Computed values

Q: What does ωB97X-D3(BJ) give for the reactant complex of the gas-phase reaction Ru(C2H5)Cp(CO)2 + Si(OH)4 → Ru(OSi(OH)3)(C2H5)(CO)2 + CpH (singlet; second reactant: a molecular model of a silanol, in a model with no Si-H; surface modeled: silica)?
A: The Ru–C distance (bond broken in the reaction) is 2.23 Å, the Mayer bond order of the Ru–C bond broken in the reaction is 1.92, the H–O distance (bond broken in the reaction) is 0.97 Å, the Mayer bond order of the H–O bond broken in the reaction is 0.90, the Ru-O internuclear distance for the bond formed in going from reactants to products is 3.58 Å and the Ru-O MBO (bond formed on reaction) is 0.00.

Task: estimate the r2SCAN+rVV10 result for a full inhibitor layer of (dimethylamino)trimethylsilane (bound by SiMe3(NMe2) → SiC5H14N* + ½ H2) on clean Cu(111) (supercell area 1.48 nm², surface density 2.7 molecules per nm²) (remark: this method missed its lab check on layers' densities and losses; the full layer is unfavourable at 200 °C and 100 Pa; the full layer's count is a toss-up; this layer may not form).
Answer: average reaction energy per molecule 0.07 eV and energy change on re-adsorption of the most loosely bound inhibitor molecule 0.25 eV

Q: What does r2SCAN give for wurtzite AlN with Mg on 16.7% of the cation sites and Ta on 8.33% of the cation sites (stress-free, one quasi-random Al36Mg8Ta4N48 cell)?
A: The longitudinal acoustic velocity along c (open circuit) is 8.91 km s⁻¹.

Q: What does transition-state theory on PBEsol give for a single Rh adatom at an A step (with a square microfacet), with Sn in every second site of its edge, of Rh(111) (remark: the same calculation in r2SCAN+rVV10 missed its lab check on barriers; the added element's arrangement is assumed; only a scale, as the barrier is under 3 kT)?
A: The Γ$_{hop}$ per path on the terrace at 250 °C is 9.8e+10 s⁻¹ and the Γ$_{hop}$ per path on the terrace at 400 °C is 1.9e+11 s⁻¹.

Task: estimate the r2SCAN+rVV10 result for the monoclinic P21/c phase of Hf$_{0.5}$Zr$_{0.5}$O$_2$ with 3.12% uncompensated vacancies on the O sublattice (epitaxially strained to the (111) plane of the polar phase at 0% biaxial strain, in its own lowest-energy orientation, single Hf$_{16}$Zr$_{16}$O$_{62}$ SQS) (remark: not checked against measurements; the monoclinic phase is strongly distorted).
Answer: mean static relative permittivity at constant strain 27.4, static out-of-plane κ at fixed strain, long axis ≈55° and twofold axis ≈55° from the film normal, normal within its acute angle 21.9, direction-averaged optical permittivity 5.10, smallest principal component of the clamped static dielectric tensor 16.6, intermediate principal value of the clamped static dielectric tensor 23.8 and ε$_{max}$^S (static, largest principal value) 42.0

Task: estimate the PBEsol ΔSCF on r2SCAN+rVV10 geometries result for a C atom (bonded to O and Mo, and to Ti of the surface) of intact adsorbed Mo(CO)6 on pristine TiN (100) facet (θ = 0.86 nm⁻²) (remark: its lab check passed, but had no case like this).
Answer: E$_B$(C 1s) (E$_F$ = 0, calibrated to one experimental line) 284.79 eV

Q: What does r2SCAN+rVV10 give for Sc+V co-substituted ZrO$_2$ with the tetragonal P42/nmc structure (cation-site fractions: 6.25% Sc, 6.25% V) (stress-free, Zr$_{28}$Sc$_2$V$_2$O$_{64}$ SQS supercell, one configuration)?
A: The effective number of nearest neighbors of Sc is 6.4, the average length of bonds to Sc is 2.169 Å, the effective number of nearest neighbors of Zr is 6.5, the average length of bonds to Zr is 2.143 Å, the effective number of nearest neighbors of V is 4.0 and the average length of bonds to V is 1.744 Å.

Task: estimate the ωB97M-V//r2SCAN+rVV10 result for GaCl3 adsorbed on a-Al$_2$O$_3$ slab with 7.2 surface OH per nm² (1.11 nm² supercell) (remark: not checked against measurements; includes a surface proton's move; one patch of a glass that a learned potential made; the slab has a lower form).
Answer: adsorption energy of the intact molecule, negative when bound -2.28 eV

Q: What does LAK give for vulcanite copper monotelluride in Pmmn, No. 59 (r2SCAN-optimized geometry with lattice parameters a < b < c) (remark: without dispersion, so weakly bound layers or chains may lie too far apart; the lattice has imaginary phonons at 295 K in one or more functionals)?
A: The average carrier speed at the Fermi level is 9.28 ×10⁵ m/s.

Q: What does r2SCAN give for a Ga atom (bonded to 5 O and 1 H; to 5 O without the defect; 2.06 Å from the defect) at interstitial H (charge -1; as H on metal; nearest metals Ga at 1.6 Å, Ga at 2.1 Å, Ga at 2.8 Å, Ga at 2.8 Å and Ga at 3.5 Å) in amorphous Ga2O3 (remark: such values missed their lab check; a learned potential made the glass; usually not the lowest form at this charge)?
A: The ⁷¹Ga QCC (C_Q) is 9.9 MHz and the electric-field-gradient (EFG) asymmetry η is 0.89.

Q: What does DD-r2SCAN give for $\mathrm{P_{O}}$ in InGaZnO$_4$ (IGZO) in P2/m, No. 10 (cation-ordered structure, O site coordinated by 2 Ga + 2 Zn, average distance 2.03 Å, total magnetic moment 1 μB for q = 0 and 0 μB for q = -1, metastable configuration for q = -1) (remark: one charge is never the lowest (negative U); such barriers missed their lab check, and real ones can be far lower)?
A: The classical barrier for electron capture at charge state 0 (configuration-coordinate diagram) is 0.00 eV, the ΔE$_b$ for e⁻ capture (Marcus), initial charge state 0 is 0.00 eV, the classical thermal barrier for hole capture from the 1D configuration-coordinate model, starting charge state -1 is 1.69 eV and the hole capture barrier from Marcus theory (initial charge state -1) is 1.02 eV.

Q: What does r2SCAN+rVV10//rev-vdW-DF2 give for chd adsorbed on Si-terminated Mo5Si3(110) (chd: 1,3-cyclohexadiene) (remark: the same calculation in rev-vdW-DF2 missed its lab check)?
A: The E$_{ad}$ (negative = bound) is -2.03 eV and the reaction energy of formation from gaseous CH$_4$ and gaseous H$_2$ is 5.37 eV.

Task: estimate the HISS result for W_Ga defect near the interface between amorphous Al$_2$O$_3$ and the amorphous InGa$_3$Zn$_2$O$_8$ beneath it (0.6 Å deep in a-InGa$_3$Zn$_2$O$_8$, measured from interface 1) (remark: one site in one model; shallow levels aren't counted; includes a wider rearrangement of the stack).
Answer: thermodynamically stable charge state for all Fermi levels in the gap of amorphous InGa$_3$Zn$_2$O$_8$ 3 e

Q: What does HSE06 give for an O vacancy with added F near the interface of amorphous HfO2 on amorphous InGaZnO4 (0.8 Å into the amorphous InGaZnO4 from interface 1) (remark: one site in one model; a nearby site is lower; a lower state of another sort isn't counted; includes a wider rearrangement of the stack; a lower structure may be missing; not checked against measurements)?
A: The reaction energy of passivation with F$_2$ as the atomic reservoir, E$_F$ at midgap of amorphous InGaZnO$_4$ (negative if exothermic) is -1.77 eV and the passivation reaction energy with HF as source and 1/2 H$_2$ as by-product, E$_F$ at mid-gap of amorphous InGaZnO$_4$ (negative if exothermic) is 1.13 eV.

Task: estimate the PBEsol result for a single Cu adatom on the Ta_0.75Sb_0.25 top layer of Ta(110) (remark: not checked against measurements; probably depends on the cell's size; the added element's arrangement is assumed).
Answer: hopping diffusion barrier E$_{hop}$ along the lowest-barrier direction 0.665 eV

Q: What does HSE06 give for wurtzite-structure ZnS with 25% of its cation sites occupied by Cd (zero stress, single Zn$_{36}$Cd$_{12}$S$_{48}$ SQS, monodomain state) (remark: not checked against measurements)?
A: The piezoelectric constant e$_{33}$ is 0.23 C/m², the piezoelectric constant e$_{31}$ is -0.16 C/m², the piezoelectric constant e$_{15}$ is -0.12 C/m² and the effective piezoelectric stress coefficient e$_{31}$,f of a clamped film is -0.24 C/m².

Task: estimate the HSE06 result for H-decorated O vacancy near the interface of amorphous SiO$_2$ on amorphous InGaZnO$_4$ (interface model 2) (5.7 Å deep in a-SiO$_2$, measured from interface 2) (remark: one site in one model; the passivant doesn't stay bonded at the defect; binding against interstitial H probably comes from the glass's unlike sites, not an attraction; its depth differs with its charge; not checked against measurements).
Answer: binding energy (positive if bound) relative to interstitial H 5.0 Å into the amorphous SiO$_2$, Fermi level at mid-gap of amorphous InGaZnO$_4$ 0.35 eV

Task: estimate the r2SCAN ΔSCF result for C on N's site next to Mg on Si's site in beta-Si3N4 in P63/m (charge -1, on the N site with 3 Si at 1.73 Å, atom: C with 1 N at 1.67 Å, 2 Si at 1.82 to 1.83 Å and 1 Mg at 2.10 Å, part of the defect) (remark: such values missed their lab check).
Answer: C 1s core-level binding energy shift relative to substitutional C on the Si site in charge state 0 -6.79 eV, initial-state component of the C 1s XPS chemical shift, referenced to carbon substituting for silicon in the 0 charge state -6.55 eV and core-hole screening contribution to the C 1s binding-energy shift with respect to substitutional C_Si with charge 0 -0.24 eV

Task: estimate the PBEsol ΔSCF on r2SCAN+rVV10 geometries result for a surface O atom (bonded to H and Hf, and to Al of the adsorbate; donating an H bond to O; level with the adsorbate-free surface's top heavy atom) beside intact adsorbed AlMe2Cl on hydroxylated ($\bar{1}$11) face of monoclinic-phase HfO$_2$ bearing 2.3 terminal and 2.3 bridging OH groups per square nanometer (θ = 0.76 nm⁻²) (remark: its lab check passed, but had no case like this).
Answer: E$_B$(O 1s) (adsorbate-free surface E$_{vac}$ = 0, calibrated to one experimental line) 536.78 eV and O 1s relative binding energy (substrate line set to zero) 1.43 eV

Task: estimate the r2SCAN result for HfO$_2$ with the monoclinic P21/c structure and 6.25% cationic substitution by Ti (epitaxially strained to the (001) plane of the polar phase at +2% biaxial strain, in its own lowest-energy orientation, single Hf$_{30}$Ti$_2$O$_{64}$ SQS) (remark: not checked against measurements).
Answer: mean static relative permittivity at constant strain 19.0, low-frequency clamped dielectric constant normal to the film, long and twofold axes in-plane 22.2, direction-averaged optical permittivity 4.65, smallest principal component of the clamped static dielectric tensor 15.5, intermediate principal value of the clamped static dielectric tensor 19.3 and ε$_{max}$^S (static, largest principal value) 22.4

Q: What does PBEsol + non-self-consistent spin-orbit coupling on rescaled r2SCAN geometries give for a free-standing 1.12 nm thick (110) film of W (tungsten) in Im$\bar{3}$m, No. 229 (5 monolayers)?
A: The N(E$_F$) is 0.687 states/(eV atom).

Q: What does B2GP-PLYP-D3(BJ)//ωB97X-D3(BJ) give for the gas-phase dissociation RhF2(OH) → RhF2 + OH (remark: not checked against measurements)?
A: The bond dissociation energy D_0 is 2.01 eV.

Task: estimate the r2SCAN on r2SCAN+rVV10 geometries result for a surface Ge atom (bonded to 3 Ge, and to Cl of the adsorbate; 0.5 Å below the adsorbate-free surface's top heavy atom) beside reacted HCl (split into Cl (on Ge) and H (on Ge)) on unpassivated germanium (100) in the p(2×2) tilted-dimer structure (θ = 0.78 nm⁻²) (remark: other products may be lower).
Answer: Q$_{Bader}$ of Ge (ground state) 0.44 e and Bader charge of Ge with the core hole (hole charge included) 0.19 e

Q: What does PBEsol give for polar orthorhombic (Pca21) HfO2 with Al on 6.25% of the cation sites, compensating vacancies on 1.56% of the O sites and uncompensated vacancies on 1.56% of the O sites (stress-free, one quasi-random Hf30Al2O62 cell) (remark: not checked against measurements)?
A: The mean static relative permittivity at constant strain is 23.5, the direction-averaged optical permittivity is 5.27, the static k value along the long a-axis at fixed strain is 20.7, the static dielectric constant along b at fixed strain is 24.6 and the static dielectric tensor component ε$_{33}$ at fixed strain, with 3 along the polar axis c is 25.3.

Task: estimate the scalar-relativistic LDA result for an isolated pair of neutral Cu and Os atoms (lowest electronic state found, relative to the separate atoms) (remark: not checked against measurements).
Answer: interaction energy ΔE$_{int}$ at 0.35 Å 7732.2 eV, interaction energy ΔE$_{int}$ at 0.4 Å 5220.4 eV, interaction energy ΔE$_{int}$ at 0.45 Å 3653.1 eV, interaction energy ΔE$_{int}$ at 0.5 Å 2622.6 eV, interaction energy ΔE$_{int}$ at 0.6 Å 1389.8 eV and interaction energy ΔE$_{int}$ at 0.7 Å 749.8 eV

Task: estimate the HSE06 result for oxygen vacancy (V_O) close to the interface between amorphous Al$_2$O$_3$ and amorphous InGaZn$_4$O$_7$ (z = 3.0 Å into a-Al$_2$O$_3$ (z = 0 at interface 1), bonding neighbors: 3 Al) (remark: one site in one model; one charge is only metastable; the defect moves or rebonds away from this site; includes a wider rearrangement of the stack; not converged with the cell's size; a lower structure may be missing; this method missed its lab check).
Answer: thermodynamic transition level ε(+2/+1) relative to the valence band maximum of amorphous InGaZn$_4$O$_7$ 4.89 eV, (+2/+1) charge transition level below the CBM of amorphous InGaZn$_4$O$_7$ -2.42 eV, thermodynamic transition level ε(+2/+1) relative to the valence band maximum of amorphous Al$_2$O$_3$ 4.91 eV and (+2/+1) charge transition level below the CBM of amorphous Al$_2$O$_3$ 0.53 eV

Task: estimate the r2SCAN+rVV10 result for polar orthorhombic (Pca21) ZrO2 with Sc on 3.12% of the cation sites and Ta on 3.12% of the cation sites (stress-free, one quasi-random Zr30ScTaO64 cell).
Answer: cell volume divided by the number of cation sites 33.76 Å³ and d$_{polar}$, anion average, referenced to fluorite sites 0.287 Å

Q: What does B2GP-PLYP-D3(BJ)//ωB97X-D3(BJ) give for gas-phase AsO(OH) fragmenting into As(OH) and atomic oxygen (remark: not checked against measurements)?
A: The bond dissociation energy D_0 is 5.60 eV.

Task: estimate the r2SCAN-D4//ωB97X-D3(BJ) result for the gas-phase dissociative ionization e⁻ + EtOH → C2H5⁺ + OH + 2 e⁻ (parent molecule: ethanol).
Answer: thermodynamic threshold (T = 0 K) 11.96 eV

Q: What does r2SCAN+rVV10 give for an unsupported (001) nanosheet comprising 3 cationic layers of m-Hf$_{0.5}$Zr$_{0.5}$O$_2$ (P21/c) (clean surfaces, Hf and Zr occupying alternate lattice planes) (remark: not checked against measurements; it may have no barrier to the lower form; only metastable)?
A: The surface energy (mean of both faces) is 2.1 J m-2, the E − E(bulk monoclinic P21/c) is 1164.7 meV per cation, the relative energy (vs. this slab's lowest-energy structure found) is 156 meV per cation and the unsigned vacuum potential jump ΔV$_{vac}$ between opposite faces is 0.29 eV.

Q: What does DD-r2SCAN give for a $\mathrm{H_{i}}$-$\mathrm{Cl_{O}}$ pair in cuprite (cuprous oxide) (most stable geometry for each charge state) (remark: the supercell may bias an open shell's anisotropy; not checked against measurements)?
A: The minimum dE_f/dε over defect orientations for biaxial tensile strain in the (001) plane, q = +1, E$_F$ at the VBM is -31 meV/%, the maximum dE_f/dε over defect orientations for biaxial tensile strain in the (001) plane, q = +1, E$_F$ at the VBM is 13 meV/%, the minimum ∂E$_{form}$/∂ε over orientations, uniaxial tension along [110] with lateral relaxation, charge state +1, Fermi level at E$_v$ is -36 meV/% and the upper limit over orientations of the formation energy vs. tensile strain slope, uniaxial stress along [110], charge +1, Fermi energy at the valence band edge is 20 meV/%.

Task: estimate the r2SCAN+rVV10//rev-vdW-DF2 result for SiH$_4$ adsorbed on Ir(111) with an F precoverage of 7.8 nm⁻² (surface cell area 1.03 nm²) (remark: the same calculation in rev-vdW-DF2 missed its lab check on clean surfaces; an adsorbed state may be short-lived; only a state on top of the layer, and a chemisorbed one may have been missed; it may split as it lands).
Answer: E$_{ad}$ (negative = bound) -0.18 eV